Calculated properties

1. GaZnInO$_{4}$ in R3m, no. 160, at 7.5 GPa: PBEsol calculated direct gap E$_{g}$,dir 1.325 eV [observed: GaZnInO4 (R-3m) at ambient pressure: band gap = 3.5 eV (single crystal)]
2. zinc blende ZnS: GW (G0W0 from PBE) calculated direct gap E$_{g}$,dir 3.257 eV [observed: band gap = 3.8 eV (sphalerite, p-type)]
3. LiCdF$_{3}$ in Pm$\bar{3}$m, no. 221: r2SCAN V/N 16.4 Å³ per atom
4. cubic cadmium(II) sulfide in F$\bar{4}$3m, no. 216, -1.5% biaxial strain in the (110) plane, other dimensions held: PBEsol+D3 calculated electronic band gap 0.99 eV [observed: unstrained CdS (sphalerite, F-43m): band gap = 2.42 eV (298 K)]
5. HfSi$_{2}$N$_{4}$ in Pm, no. 6, at 10 GPa: PET-OMat-S (machine-learned potential) V/N 11.5 Å³ per atom
6. Sr2HfZrO6 in Pmm2, at 9 GPa: PBEsol lattice constant a 4.041 Å, b 8.090 Å, unit-cell edge length c 4.065 Å, calculated density 6.759 g/cm3, average nearest-neighbor distance 2.145 Å, shortest O nearest-neighbour distance 1.989 Å
7. vanadium(II) oxide in I4/mmm, no. 139: PBE+U magnetic moment 0.00 Bohr magnetons per atom
8. CoMo in Pm$\bar{3}$m, no. 221: AM05 ΔH$_{f}$ 0.29 eV atom⁻¹
9. ordered Hf$_{0.5}$Ti$_{0.5}$Se$_{2}$ in Cmmm, no. 65, +4.5% uniaxial strain along [100]: r2SCAN V/N 25.1 Å³ per atom
10. Ge2S3Se in P3m1: PBE+D3(BJ) ΔH$_{f}$ -0.31 eV atom⁻¹
11. KLiTe in P4/nmm, +2% biaxial strain in the (001) plane: PBEsol min. optical phonon freq. at Γ (imag. as negative) 68.94 cm-1
12. Mn$_{2}$CoAu in P4/mmm, no. 123, +5.4% shear strain between [110] and [001]: PBEsol (remark: not the ground state) average nearest-neighbor distance 2.492 Å, shortest Co nearest-neighbour distance 2.437 Å, distance from cobalt to the furthest atom in its first coordination sphere 2.562 Å